At the ωB97M-V//ωB97X-D3(BJ) level, the gas-phase dissociation CHClI2⁻ (in loosely held pieces) → CClI2⁻ + H (remark: not checked against measurements) shows a dissociation energy (T = 0 K) of 3.14 eV. At the HSE06 hybrid DFT level, a C vacancy near the interface of SiO2 on 4H-SiC(11-20) (3.8 Å into the 4H-SiC from interface 2, at a site bonded to 4 Si) (remark: one site in one model; a metastable level; includes a wider rearrangement of the stack; this method missed its lab check; includes rebonding) shows a vertical charge transition level (charge 0 to -1) above the valence-band maximum of 4H-SiC of 3.63 eV, a lattice relaxation energy following the vertical 0 → -1 transition of 0.64 eV, a vertical charge transition level (charge -1 to 0) above the valence-band maximum of 4H-SiC of 1.70 eV, a lattice relaxation energy following the vertical -1 → 0 transition of 1.30 eV and a mass-weighted displacement ΔQ between charge states 0 and -1 of 6.8 amu^½ Å. According to RPBE on rescaled r2SCAN geometries, a freestanding [110]-oriented nanowire, 1.24 nm in diameter, of TaP in #109 (36 atoms per repeat, as Ta18P18, 300 K, current along the wire) (remark: not checked against measurements; partly reconstructed from the ideal cut; the k-mesh may miscount a channel) has a ballistic Landauer conductance of 4.73 G₀, an area-normalized ballistic conductance of 0.300 ×10¹⁵ S/m², a per-area ballistic conductance ratio (G/A)/(G/A)_bulk of 5.61 and a σ/σ$_{bulk}$ in the constant relaxation time approximation with τ = τ$_{bulk}$ of 2.80. According to transition-state theory on r2SCAN+rVV10, methoxo(methyl)bis(methylcyclopentadienyl)hafnium adsorbed on a full inhibitor layer of acetic acid (bound by AcOH + NH2* → C2H3O2* + NH3; 4.3 per nm²) on a-Si$_3$N$_4$ with an areal density of 4.3 per nm² for NH$_2$ and 4.3 per nm² for NH (1.16 nm² cell, gas at 10 Pa) (remark: not checked against measurements; one patch of a glass that a learned potential made; the slab has a lower form; with estimated vibrations) has a log10 of the equilibrium fractional coverage by the intact molecule at 250 °C, ignoring reactions of -7.5. According to scalar-relativistic ωB97M-V, an isolated pair of neutral Ni and Zr atoms (lowest electronic state found, head-on collision, by centre-of-mass energy) (remark: not checked against measurements) has a distance of closest approach r$_0$ at E = 1 eV of 1.690 Å, a distance of closest approach r$_0$ at E = 3 eV of 1.596 Å, a distance of closest approach r$_0$ at E = 10 eV of 1.431 Å, a distance of closest approach r$_0$ at E = 30 eV of 1.240 Å, a distance of closest approach r$_0$ at E = 100 eV of 1.007 Å and a distance of closest approach r$_0$ at E = 300 eV of 0.800 Å. At the HSE06 hybrid DFT level, an added Hf atom (bonded to 6 O at 1.92 to 2.23 Å; 1.1 Å into the amorphous SiO2 from the interface) at interstitial Hf (charge -2; 1.1 Å into the amorphous SiO2 from the interface) in a stack of interface model of monoclinic HfO$_2$(001) on a-SiO$_2$ (remark: one small model of the interface; includes a wider rearrangement of the stack; atoms move off their sites) shows an IAO atomic charge of hafnium in the electronic ground state of 1.56 e. According to r2SCAN+rVV10//rev-vdW-DF2, the reaction Al(C2H5)3I* → Al(C2H5)2I* + C2H5* on Al-terminated Al3Ta(110) (remark: this method puts whole depositions too far uphill) has an energy change of the surface reaction, each species adsorbed on its own of -0.73 eV. According to RPBE on rescaled rev-vdW-DF2 geometries, a single F-for-Ni substitution 4.3 Å under the terminating Al plane of NiAl(100) (F relaxes off the site) (remark: the same calculation in rev-vdW-DF2 missed its lab check on pure metals; the clean slab may be magnetic) has a substitutional defect formation energy E$_f$ (F source: gaseous HF − ½ H$_2$, Ni sink: ferromagnetic solid Ni) of 1.88 eV. At the r2SCAN-D4//ωB97X-D3(BJ) level, gaseous VI4 (name: vanadium tetraiodide) (remark: not checked against measurements) shows an adiabatic electron affinity E$_{ea}$ of 3.73 eV. At the GGA-PBEsol level, the Rh adatom on RhAl(210) (CsCl-type, Al-terminated) (ideal cut, lowest-energy termination) (remark: the same calculation in r2SCAN missed its lab check on pure metals' adatoms; a lower path may exist) shows a migration energy E$_m$ for motion across [001] of 2.58 eV and a diffusion activation energy Q = E$_f$ + E$_m$ across [001], stoichiometric crystal at 300 °C of 3.26 eV. According to RPBE on rescaled r2SCAN geometries, Cl bound to the Al vacancy in ScAl$_3$ in #221 (Cl next to 8 Al and 4 Sc, including the vacancy's formation, Cl taken from HCl with release of H2, removed Al referred to the pure element) (remark: not checked against measurements) has a solution energy without ZPE correction of 2.47 eV and a heat of solution with the ZPE correction calculated in r2SCAN of 2.44 eV. According to HSE06-D3(BJ)//r2SCAN+rVV10, the ligand transfer F* + TiCl4 → Cl* + TiFCl3, which hands Cl to a top Al atom (originally bonded to 5 F) on fivefold-coordinated site on the α-AlF$_3$ (01$\bar{1}$2) surface (1.92 nm² cell) (remark: r2SCAN+rVV10 missed its lab check on barriers; a higher saddle may lie on the way; a lower path may exist; the saddle may be that of another motion) has an activation barrier relative to the adsorbed state of 1.09 eV, an E$_{TS}$ relative to the separated reactants of -0.40 eV and an energy barrier of the back reaction from the adsorbed products of -0.02 eV. At the rev-vdW-DF2//r2SCAN+rVV10 level, the etch step (*O)2SiF2 + HCl(g) + H2O(g) → (*O)SiClF2 + *OH + H2O(g) (HCl breaking the Si-O back bond, with H2O as the proton's relay; once the site has reacted with 1 HF) on hydroxylated (101) surface of α-cristobalite SiO$_2$ with 4.9 single silanol groups nm⁻² (1.63 nm² cell) (remark: not checked against measurements; a better way to the gas may need less) shows an energy change on desorption of the gaseous product of 0.60 eV. At the B2GP-PLYP-D3(BJ)//ωB97X-D3(BJ) level, gaseous Co(SiH3)(CO)2 (name: dicarbonyl(silyl)cobalt) (remark: not checked against measurements; spin-contaminated; an electronic state is unsure) shows a VDE of the anion of 2.14 eV. At the r2SCAN + a Boltzmann size-effect model level, D022 TiAl$_3$ ((001) top surface, current along [100], single crystal with fully diffuse surfaces, D022 structure) (remark: not checked against measurements; its bulk resistivity comes from a calculation that missed its lab check) shows a resistivity at 295 K for a film thickness of 5 nm of 19.8 μΩ cm, a resistivity at 295 K for a film thickness of 10 nm of 14.8 μΩ cm and a resistivity at 295 K for a film thickness of 20 nm of 11.9 μΩ cm. According to vdW-DF2, imidazole adsorbed on W(110), with half a layer of O in threefold hollows (2×1) (coverage 0.88 per nm², intact) (remark: at best metastable, as a reacted form is lower in r2SCAN+rVV10) has a shortest N-W bond length between adsorbate and surface of 2.35 Å. At the B2GP-PLYP-D3(BJ)//ωB97X-D3(BJ) level, the gas-phase dissociative electron attachment e⁻ + Rh(hfac)(CO)2 → Rh(CO)2⁻ + hfac (hfac: hexafluoroacetylacetonato) (remark: not checked against measurements) shows a thermochemical onset at 0 K of 2.10 eV. According to LAK on r2SCAN geometries, P-doped 4H-SiC (P6₃mc, 1.3×10²¹ cm⁻³, 2.78% of Si sites substituted) (periodic array of neutral dopants, site beside 4 C (quasi-cubic), at the undoped r2SCAN lattice, site symmetry 3m, no spin-orbit coupling) (remark: the same calculation in HSE06 missed its lab check; another form is close in energy, and other methods may prefer it) has a calculated shift in band-gap energy when the undoped host is given as many electrons, balanced by a uniform positive background charge of -0.034 eV, an electron optical effective mass (undoped host, same electron concentration, jellium background) of 0.454 m_e and an unscreened plasma frequency of the undoped host with the same number of electrons in a jellium background of 2.02 eV. According to DD-r2SCAN, interstitial P in zinc-blende InP in F-43m (in its lowest form at each charge) has an acceptor level (0/-1) above E$_v$ of 1.32 eV, a rate of change with pressure of E$_T$ − E$_V$ for the (0/-1) level of 1 meV/GPa and a pressure coefficient of E$_C$ − ε(0/-1) of 87 meV/GPa. According to rev-vdW-DF2//r2SCAN+rVV10, butanal adsorbed on amorphous WO3 with 4.1 OH per nm² (a model of tungsten's native oxide) (1.46 nm² cell) (remark: not checked against measurements; one patch of a glass that a learned potential made) has an energy of molecular adsorption, with negative values meaning bound of -0.99 eV. According to r2SCAN+rVV10, monolayer GeSe in the SnS structure (at +2% strain along the zigzag axis with the other axis held, uniform polarization reversal at fixed lattice, s is the path length over all atoms) (remark: not checked against measurements) has a metal polar displacement (armchair, s = 0.18 Å) of 0.51 Å, a metal polar displacement (armchair, s = 0.41 Å) of 0.36 Å, a metal polar displacement (armchair, s = 0.62 Å) of 0.21 Å, a metal polar displacement (armchair, s = 0.91 Å) of 0.04 Å and a metal polar displacement (armchair, s = 1.13 Å) of 0.00 Å. At the r2SCAN meta-GGA level, Al-vacancy-assisted migration of Al-site Ge in α-Al$_2$O$_3$ in #167 (path: the lowest for long-range travel within one plane, charge -2) (remark: not checked against measurements) shows a barrier height for migration of 2.27 eV. At the RPBE//rev-vdW-DF2 level, the reaction Ir(acac)3* → Ir(acac)2* + acac* on Ir(111) precovered with 1.2 acac per nm² (1.61 nm² cell, acac: acetylacetonate) (remark: the barrier may be far too high, as the path may not begin at the reactant's lowest pose; DFT didn't follow the whole path; the reactant is unbound in this method, so this means little) shows a forward activation barrier from the adsorbed reactant of 1.31 eV. According to r2SCAN+rVV10, C substituting for Te in α-GeTe has a Bader charge of the C atom in charge state -2 of -1.47 e. At the ωB97M-V without VV10//ωB97X-D3(BJ) level, gaseous MoO2Br2 (name: dibromodioxomolybdenum) shows a μ$_{tot}$ of 1.26 D. According to transition-state theory on r2SCAN+rVV10, the reaction SiH3CH3(g) → SiH2CH3* + H* (dissociative adsorption) at the two atoms of one dimer (bare Si and bare Si) on clean Si(001)-(2×1) with one Ge substituted at the closest like top-layer site that is not bonded to the reaction site (2.36 nm² cell) (remark: this method missed its lab check on barriers) has a log10[k(800 °C)/s⁻¹], starting from the adsorbed state of 10.8 and a log10[k(1000 °C)/s⁻¹], starting from the adsorbed state of 11.1. According to GGA-PBEsol, Ni at the Σ19 (116)[1-10] symmetric tilt grain boundary in bcc Mo (one solute atom per 0.61 nm²) (remark: only its sign in r2SCAN was checked against measurements) has an effect of solute on work of separation, per solute atom, Rice-Wang (positive = cohesion-enhancing, negative = embrittling), without solute rearrangement to other surface sites of 0.12 eV. According to PBEsol on r2SCAN+rVV10 geometries, a wurtzite GaN (10$\bar{1}$0) slab model (space group P63mc, 3 cation layers, no substrate) (bare) (remark: not checked against measurements) has a surface formation energy (mean of both faces) of 1.74 J/m2, an energy referenced to the bulk hexagonal wurtzite (P63mc) crystal of 599.0 meV per cation and an abs. face-to-face vacuum-level offset of 0.00 eV. At the GGA-PBEsol level, In$_2$Au$_2$Ba in #62 (r2SCAN structure, axes b < a < c) shows an average Fermi velocity of 4.99 ×10⁵ m/s. According to transition-state theory on RPBE//r2SCAN+rVV10, the etch step (*Si)3SiH + H2O(g) → (*Si)2SiH(OH) + *SiH (H2O breaking the Si-Si back bond) on Si(111):H with one H per top Si (1.15 nm² cell) (remark: r2SCAN+rVV10 missed its lab check on barriers) has a log10 of the gas-surface reaction rate per open site in s⁻¹ at 1 Torr and 25 °C, gas phase as the initial state of -31.9, a log10 of the gas-surface reaction rate per open site in s⁻¹ at 1 Torr and 250 °C, gas phase as the initial state of -17.1 and a log10 of the gas-surface reaction rate per open site in s⁻¹ at 1 Torr and 600 °C, gas phase as the initial state of -9.1. According to LAK, CdAu$_3$ in #221 (r2SCAN structure) has an average Fermi velocity of 14.4 ×10⁵ m/s. At the RPBE-D3//r2SCAN+rVV10 level, NH3 adsorbed on amorphous InGaZnO4 with 6.9 OH per nm² (coverage 0.86 per nm², intact) (remark: not checked against measurements; one small patch, and a learned potential made the glass; the surface is metastable, as it has a lower form) shows an energy of adsorption, negative when adsorption is favorable of -0.79 eV.